First-principles data

Within DFT (PBE), TaSiC2 (P3m1) (remark: doubtful: it includes the strain energy of another functional's geometry) is found to have a ΔE_f of 0.07 eV atom⁻¹.